Calculated properties

Sn4Ge11Si (P3m1), neutral Ge vacancy (site 6 of 11), 48-atom cell by r2SCAN => mean density of states in a window of roughly ±0.4 eV centred on E_F 0.157 states/eV per atom
B2 VRu, La-on-vanadium substitution, 1 out of 16 by r2SCAN+SOC => mean density of states in a window of roughly ±0.4 eV centred on E_F 1.321 states/eV per atom
Mg2AuAg intermetallic (#123), neutral antisite Mg on the Au sublattice, 32 atoms/cell by HSE06 => mean density of states in a window of roughly ±0.4 eV centred on E_F 0.254 states/eV per atom
hafnium nickel phosphide HfNiP (#62), neutral Ni vacancy, 24 atoms/cell by r2SCAN+rVV10 => mean density of states in a window of roughly ±0.4 eV centred on E_F 0.442 states/eV per atom
indium monoantimonide-IV (#63), Ag-on-In substitution (site 2 of 2), 1 out of 12 by HSE03 => mean density of states in a window of roughly ±0.4 eV centred on E_F 0.328 states/eV per atom
Ag7Al intermetallic (#2) by HSE06 => mean density of states in a window of roughly ±0.4 eV centred on E_F 0.236 states/eV per atom
Pt2AuCuPd4 (I4/mmm) by LDA => mean density of states in a window of roughly ±0.4 eV centred on E_F 1.108 states/eV per atom
anti-CdI2-type dititanium monoxide (#164) by r2SCAN+rVV10 => mean density of states in a window of roughly ±0.4 eV centred on E_F 0.353 states/eV per atom
L12 Cu3Al by WC => mean density of states in a window of roughly ±0.4 eV centred on E_F 0.301 states/eV per atom
triiron silicide (#194), In-on-Si substitution, In doping level: 16.7% by vdW-DF-cx => mean density of states in a window of roughly ±0.4 eV centred on E_F 0.996 states/eV per atom, spin polarisation near the Fermi level -16.88 %, cell spin magnetic moment 34.74 μ_B, highest spin moment of any atom 1.972 μ_B
gamma′-trinickel aluminide (#221), Pb-on-Ni substitution, 1 out of 24 by PBEsol => mean density of states in a window of roughly ±0.4 eV centred on E_F 0.931 states/eV per atom, spin polarisation near the Fermi level -6.89 %, highest spin moment of any atom 0.103 μ_B
yttrium iridium silicide Y2IrSi2 (#12), Mn-on-Ir substitution, 1 out of 6 by HSE12 => mean density of states in a window of roughly ±0.4 eV centred on E_F 0.423 states/eV per atom
Ca2Ag3AlSn4 intermetallic (#115), neutral interstitial Ag, 30 atoms/cell by OFR2 => mean density of states in a window of roughly ±0.4 eV centred on E_F 0.223 states/eV per atom
HfZrTa4 (F-43m), neutral Hf-on-Ta antisite, 24-atom cell by BEEF-vdW => mean density of states in a window of roughly ±0.4 eV centred on E_F 1.832 states/eV per atom
Mn2N (P-31m), O substituting for N (site 1 of 2), 1 in 9 by r2SCAN => mean density of states in a window of roughly ±0.4 eV centred on E_F 0.544 states/eV per atom, spin polarisation near the Fermi level 7.90 %, cell spin magnetic moment 46.5 μ_B, highest spin moment of any atom 2.764 μ_B
Y8C2BiSb3 (#38) by r2SCAN+SOC => mean density of states in a window of roughly ±0.4 eV centred on E_F 0.686 states/eV per atom
La9AlSn2 intermetallic (#123) by HSE06 => mean density of states in a window of roughly ±0.4 eV centred on E_F 0.987 states/eV per atom
lithium cerium bismuth arsenide Li3CeBiAs (#12) by PBEsol+SOC => mean density of states in a window of roughly ±0.4 eV centred on E_F 1.294 states/eV per atom, highest spin moment of any atom 0.806 μ_B, maximum absolute local orbital moment 0.780 μ_B
hafnium zirconium nitride HfZr6N7 (#12), neutral N vacancy (site 2 of 4), 28 atoms/cell by HSE06 => mean density of states in a window of roughly ±0.4 eV centred on E_F 0.282 states/eV per atom
copper germanium sulphide (#44), Si-on-Cu substitution, Si doping level: 25% by LDA => mean density of states in a window of roughly ±0.4 eV centred on E_F 0.349 states/eV per atom
zirconium titanium tantalum nitride ZrTiTa2N4 (#25), Mo-on-Ti substitution, 1 out of 4 by PBEsol => mean density of states in a window of roughly ±0.4 eV centred on E_F 0.339 states/eV per atom
ε-dititanium nitride, neutral Ti vacancy, 24 atoms/cell by revTPSS => mean density of states in a window of roughly ±0.4 eV centred on E_F 0.606 states/eV per atom
hafnium gold gallium nitride Hf4AuGaN2 (#187) by r2SCAN+rVV10 => mean density of states in a window of roughly ±0.4 eV centred on E_F 0.336 states/eV per atom
L12 Ni3Ge, Li-on-Ge substitution, 1 out of 8 by HSE06 => mean density of states in a window of roughly ±0.4 eV centred on E_F 0.206 states/eV per atom, spin polarisation near the Fermi level 58.22 %, cell spin magnetic moment 13.38 μ_B, highest spin moment of any atom 0.690 μ_B
Y4ScP5 (I4/m) by vdW-DF2 => mean density of states in a window of roughly ±0.4 eV centred on E_F 0.104 states/eV per atom
Ir3Cu intermetallic (#123), Rh-on-Ir substitution (next to 12 Ir), Rh doping level: 4.17% by SOGGA => mean density of states in a window of roughly ±0.4 eV centred on E_F 0.806 states/eV per atom
cobalt nickel silicide Co4NiSi5 (#83), Pt-on-Ni substitution, 1 out of 4 by PBEsol => mean density of states in a window of roughly ±0.4 eV centred on E_F 0.583 states/eV per atom, spin polarisation near the Fermi level -4.47 %, cell spin magnetic moment 3.134 μ_B, highest spin moment of any atom 0.253 μ_B
barium copper oxide BaCu2O3 (#65), neutral O vacancy (3-fold site), 36 atoms/cell by r2SCAN => mean density of states in a window of roughly ±0.4 eV centred on E_F 0.265 states/eV per atom
silver copper fluoride AgCu4F8 (#12), neutral Cu vacancy (site 2 of 2), 26 atoms/cell by r2SCAN (remark: doubtful: the average over energy may be far from the value at the Fermi level itself, and can even change the other way) => mean density of states in a window of roughly ±0.4 eV centred on E_F 0.332 states/eV per atom, spin polarisation near the Fermi level -48.63 %
palladium silicide Pd3Si (#82) by HISS => mean density of states in a window of roughly ±0.4 eV centred on E_F 0.288 states/eV per atom
alpha-Sn (Fd-3m) by r2SCAN-L => mean density of states in a window of roughly ±0.4 eV centred on E_F 0.068 states/eV per atom
ScHfZr6 (Amm2), Ti substituting for Hf, 1 in 4 by HSE06 => mean density of states in a window of roughly ±0.4 eV centred on E_F 0.598 states/eV per atom